{"compound": "NaSrBi", "system": "(10-10) slab, with a thickness of about 7 Å, orientation given in the ordered crystal's own axes", "method": "DFT-PBEsol", "a [Å]": 4.919, "unit cell dimension b [Å]": 8.305, "average nearest-neighbor distance ⟨dNN⟩ [Å]": 3.181, "separation of the outermost nuclei along the surface normal [Å]": 5.665}
{"compound": "BaAgZn2", "space_group": "R-3m", "system": "(11-20) facet, 9.0 Å thick film", "method": "DFT-PBEsol", "γ_surf [J/m2]": 0.75}
{"compound": "Mg4IrCu", "space_group": "P4/mmm", "system": "(101) surface, 9.1 Å film", "method": "HSE03", "average DOS within approximately ±0.2 eV of the Fermi level [states/eV per atom]": 0.286}
{"compound": "BaCuZn2", "space_group": "R-3m", "system": "(11-20) facet, 6.4 Å thick film", "method": "DFT-PBEsol", "average DOS within approximately ±0.2 eV of the Fermi level [states/eV per atom]": 0.747}
{"compound": "Sn2Ge3STe4", "space_group": "Cm", "method": "DFT-r2SCAN", "a [Å]": 7.733, "unit cell dimension b [Å]": 20.83, "c-axis lattice parameter [Å]": 4.569}
{"compound": "Tl4InBr5", "space_group": "I4/m", "system": "(100) facet, 20.7 Å thick film", "method": "DFT-HSE06", "average nearest-neighbor distance ⟨dNN⟩ [Å]": 3.209, "slab thickness between the outermost nuclei [Å]": 19.96, "shortest interatomic distance d_min [Å]": 3.052}
{"compound": "Mg2ScZn", "space_group": "I4/mmm", "system": "(100) surface, 6.8 Å film", "method": "SOGGA", "work function [eV]": 3.69}
{"compound": "Ca3Cu2Al7", "space_group": "C2/m", "system": "(100) surface, 4.5 Å film", "method": "SG4", "work function [eV]": 3.63}
{"compound": "BaPbAlBiO6", "space_group": "F-43m", "method": "DFT (LDA)", "remark": "doubtful: it includes the strain energy of another functional's geometry", "enthalpy of mixing ΔH_mix from the Fm-3m end members Ba2AlBiO6 and Pb2AlBiO6 [meV atom⁻¹]": -0.608}
{"compound": "ScCu6Si2", "space_group": "P4/mmm", "system": "neutral Si-on-Cu antisite (12-fold site), calculated in a cell of 36 atoms", "method": "SG4", "average DOS within approximately ±0.4 eV of the Fermi level [states/eV per atom]": 0.327}
{"compound": "PdSnS", "space_group": "P2_13", "method": "PET-OMAD-S (machine-learned potential)", "longitudinal sound speed in the polycrystalline material [km s⁻¹]": 4.594, "shear sound speed (polycrystalline) [km s⁻¹]": 2.296, "θD from elastic constants [K]": 287.6}
{"compound": "YCo2AlC", "space_group": "Cmcm", "system": "(100) surface, 3.8 Å film", "method": "PET-OMat-S (machine-learned potential)", "γ_surf [J/m2]": 1.66}
{"compound": "BeCdHgTe3", "space_group": "Cm", "method": "DFT-r2SCAN", "calculated band gap Eg [eV]": 1.10}
{"compound": "Hf6PtSn", "space_group": "Pm-3", "system": "Fe substituting for Pt, 1 in 4", "method": "DFT-PBEsol", "remark": "doubtful", "total magnetic moment per cell [μ_B]": 1.051}
{"compound": "Cs4Na2Li2Te3Se", "space_group": "Fmm2", "method": "PET-OMat-S+D3(BJ) (machine-learned potential)", "shear sound speed (polycrystalline) [km s⁻¹]": 1.427, "θD from elastic constants [K]": 144.8}
{"compound": "GaBiO4", "space_group": "Cmmm", "system": "(010) facet, 10.1 Å thick film", "method": "SCAN", "conduction band minimum below the vacuum level [eV]": 7.53}
{"compound": "MgSc2VO6", "space_group": "P1", "method": "optPBE-vdW", "largest local magnetic moment (spin contribution) [μ_B]": 0.916}
{"compound": "Ru4Rh3", "space_group": "P63/m", "system": "(0001) surface, 4.3 Å film", "method": "PBEsol+DMFT", "maximum long-time d-shell magnetic moment in the paramagnetic phase [μ_B]": 0.209, "largest equal-time local magnetic moment of any d shell [μ_B]": 1.653, "quasiparticle mass enhancement": 1.290}
{"compound": "MgPbSn4Se6", "space_group": "P2/m", "system": "neutral interstitial O atom, 24-atom simulation cell, with respect to the elemental phases", "method": "vdW-DF2", "remark": "doubtful: it includes the strain energy of another functional's geometry", "energy of formation [eV]": -0.86}
{"compound": "AsP3", "space_group": "R3m", "method": "rev-vdW-DF2", "a [Å]": 3.465, "c-axis lattice parameter [Å]": 22.88, "mass per unit volume [g/cc]": 3.514, "average nearest-neighbor distance ⟨dNN⟩ [Å]": 2.350, "average distance d_avg from As to the 3 nearest atoms [Å]": 2.387}
{"compound": "Y2NiIn", "space_group": "P4/mmm", "system": "(110) surface, 7.2 Å film", "method": "DFT-PBEsol", "γ_surf [J/m2]": 1.12}
{"compound": "Hf5Te8", "space_group": "C2/m", "system": "neutral Hf vacancy (site 1 of 3), 26-atom cell", "method": "DFT-r2SCAN", "average DOS within approximately ±0.4 eV of the Fermi level [states/eV per atom]": 0.360}
{"compound": "TaVO5", "space_group": "Pnma", "system": "Hf-on-Ta substitution, 1 in every 4 substituted", "method": "TASK", "calculated largest Eg near the Fermi energy [eV]": 2.998, "calculated HOMO-LUMO energy gap ΔEHL [eV]": 0.000}
{"compound": "Ba3W2O9", "space_group": "R-3c", "system": "Lu-on-Ba substitution, 1 in every 6 substituted", "method": "vdW-DF2", "total magnetic moment per cell [μ_B]": 1, "largest local magnetic moment (spin contribution) [μ_B]": 0.289}